Calculated properties

PBEsol + defect scattering theory predicts that interstitial N next to a vacancy of Al in Al2Ti [Cmmm] (vacancy on the 2d Al site, in a hole beside the vacant site, with the a axis shorter than b) (remark: not checked against measurements) has an orientationally averaged specific residual resistivity (dilute limit) of 18.6 μΩ cm per at.%. r2SCAN + defect scattering theory gives the complex formed by a Zr monovacancy and H at an interstitial site (V(Zr)–Hᵢ) in Si2 Zr1 [#63] (remark: not checked against measurements) an orientationally averaged specific residual resistivity (dilute limit) of 36.7 μΩ cm per at.%, a dρ_0,a/dc (c → 0) of 26.0 μΩ cm per at.%, a dilute-limit defect resistivity per at.% for current along b of 60.5 μΩ cm per at.% and a residual resistivity increase per at.% of defects along [001], dilute limit of 23.5 μΩ cm per at.%. LAK + defect scattering theory predicts that interstitial N next to a vacancy of Al in Al3Zr [I4/mmm] (vacancy on the 4e Al site, D023 structure) (remark: not checked against measurements) has an orientationally averaged specific residual resistivity (dilute limit) of 39.4 μΩ cm per at.%. PBEsol + defect scattering theory gives the rearranged defect that replaces one Si with N in Pd1 Si1 [#62] (remark: not checked against measurements; less reliable, as a host atom has left its site; may depend on the cell's size) an orientationally averaged specific residual resistivity (dilute limit) of 45.9 μΩ cm per at.%. RPBE + defect scattering theory predicts that the complex formed by an Al monovacancy and O at an interstitial site (V(Al)–Oᵢ) in Al2 Pt1 [#225] (remark: not checked against measurements; a host atom left its site as it relaxed; spin-orbit coupling would change it; only metastable, as the same atoms are lower as a pair; another form has nearly the same energy) has a dilute-limit defect resistivity per at.% of 13.9 μΩ cm per at.%. LAK + defect scattering theory gives the complex formed by an Y monovacancy and N at an interstitial site (V(Y)–Nᵢ) in Si1 Y1 [#63] (in a hole beside the vacant site) (remark: not checked against measurements; probably only metastable against splitting into two defects) an orientationally averaged specific residual resistivity (dilute limit) of 81.4 μΩ cm per at.%. PBEsol + defect scattering theory gives the complex formed by a Zr monovacancy and N at an interstitial site (V(Zr)–Nᵢ) in Si1 Zr2 [#140] (remark: not checked against measurements) an orientationally averaged specific residual resistivity (dilute limit) of 65.1 μΩ cm per at.%. r2SCAN + defect scattering theory predicts that interstitial C next to a vacancy of V in VSi2 [P6222] (in a hole beside the vacant site) (remark: not checked against measurements; only the initial slope, as a whole at.% may add far less) has an orientationally averaged specific residual resistivity (dilute limit) of 89.2 μΩ cm per at.%, a dρ_0,a/dc (c → 0) of 110 μΩ cm per at.% and a residual resistivity increase per at.% of defects along [001], dilute limit of 47.3 μΩ cm per at.%. RPBE + defect scattering theory gives N at a vacancy of Os near Os on Al's site in Os2Al3 [I4/mmm] (replacing one 2a Al atom) (remark: not checked against measurements; spin-orbit coupling would change it; it's magnetic in only some functionals) an orientationally averaged specific residual resistivity (dilute limit) of 110 μΩ cm per at.%. PBEsol + defect scattering theory gives the complex formed by a Ru monovacancy and C at an interstitial site (V(Ru)–Cᵢ) in Ru1 Si1 [#221] (remark: not checked against measurements) a dilute-limit defect resistivity per at.% of 25.3 μΩ cm per at.%. r2SCAN + defect scattering theory predicts that the complex formed by an Al monovacancy and N at an interstitial site (V(Al)–Nᵢ) in Al1 Au1 [#11] (vacancy on the 2e Al site whose nearest neighbor is Au at 2.59 Å, in a hole beside the vacant site, cell with β = 92°) (remark: not checked against measurements; only metastable, as the same atoms are lower as a pair) has an orientationally averaged specific residual resistivity (dilute limit) of 34.5 μΩ cm per at.%, a dρ_0,a/dc (c → 0) of 53.8 μΩ cm per at.%, a dilute-limit defect resistivity per at.% for current along b of 30.5 μΩ cm per at.% and a residual resistivity increase per at.% of defects along [001], dilute limit of 19.3 μΩ cm per at.%. LAK + defect scattering theory predicts that interstitial N next to a vacancy of Al in Pd2Al3 [P-3m1] (vacancy on the 2d Al site, in a hole beside the vacant site) (remark: not checked against measurements; another form may be the real one; only metastable, as the same atoms are lower as a pair; another form has nearly the same energy) has an orientationally averaged specific residual resistivity (dilute limit) of 38.3 μΩ cm per at.%. PBEsol + defect scattering theory predicts that N at a vacancy of Cu near Cu on Al's site in Al3 Cu2 [#164] (replacing one 1a Al atom) (remark: not checked against measurements; may depend on the cell's size) has an orientationally averaged specific residual resistivity (dilute limit) of 33.8 μΩ cm per at.%. r2SCAN + defect scattering theory predicts that the complex formed by an Al monovacancy and O at an interstitial site (V(Al)–Oᵢ) in Al8 Mo3 [#12] (V_Al on Wyckoff 4i with nearest neighbor Mo at 2.55 Å, β = 101°) (remark: not checked against measurements; only the initial slope, as a whole at.% may add far less; may not be converged with the cell's size) has an orientationally averaged specific residual resistivity (dilute limit) of 3670 μΩ cm per at.%, a dρ_0,a/dc (c → 0) of 2820 μΩ cm per at.%, a dilute-limit defect resistivity per at.% for current along b of 6100 μΩ cm per at.% and a residual resistivity increase per at.% of defects along [001], dilute limit of 2380 μΩ cm per at.%. PBEsol + defect scattering theory predicts that the complex formed by a vacancy and N at an interstitial site (V(Cu)–Nᵢ) in Cu [#225] has a dilute-limit defect resistivity per at.% of 9.73 μΩ cm per at.%. LAK + defect scattering theory predicts that the complex formed by an Al monovacancy and C at an interstitial site (V(Al)–Cᵢ) in Al5 Mo1 [#167] (vacancy on the 18e Al site, in a hole beside the vacant site) (remark: not checked against measurements) has an orientationally averaged specific residual resistivity (dilute limit) of 42.7 μΩ cm per at.%. RPBE + defect scattering theory gives the complex formed by a Ca monovacancy and O at an interstitial site (V(Ca)–Oᵢ) in Al4 Ca1 [#139] (remark: not checked against measurements) an orientationally averaged specific residual resistivity (dilute limit) of 35.9 μΩ cm per at.%. RPBE + defect scattering theory predicts that the complex formed by a Ni monovacancy and O at an interstitial site (V(Ni)–Oᵢ) in Al3 Ni5 [#65] (vacant Ni 2a site, cell with a shorter than b) (remark: not checked against measurements) has an orientationally averaged specific residual resistivity (dilute limit) of 29.9 μΩ cm per at.%.